{"formula": "amorphous SiO2 with 4.1 OH per nm²", "case": "reaction Ru(tmm)(CO)3 → Ru(tmm)(CO)2* + CO (Ru(tmm)(CO)3 = tricarbonyl(trimethylenemethane)ruthenium) at a full inhibitor layer of trimethoxy(phenyl)silane (bound by SiPh(OMe)3 + H* → SiC8H11O2* + CH4O; 2.1 per nm²), less one molecule per cell,, 1.45 nm² cell", "xc": "optB88-vdW//r2SCAN+rVV10", "remark": "not checked against measurements; an unconfirmed saddle; one patch of a glass that a learned potential made; the reference layer relaxed to a lower form; the slab has a lower form", "transition-state energy relative to the separated reactants [eV]": 0.72, "reaction barrier from the adsorbed state [eV]": 1.72, "increase in TS energy caused by the inhibitor, relative to the uninhibited surface, each at its best site [eV]": 0.02}
{"formula": "W (110), bare", "case": "reaction C3H9Si* + H2O → C3H10Si + OH* at a full inhibitor layer of chlorotrimethylsilane (bound by SiMe3Cl → SiC3H9* + Cl*; 2.0 per nm²), 1.48 nm² cell", "xc": "rev-vdW-DF2//r2SCAN+rVV10", "remark": "r2SCAN+rVV10 missed its lab check on layers' densities and losses; the products lie above the transition state", "transition-state energy relative to the separated reactants [eV]": -0.13}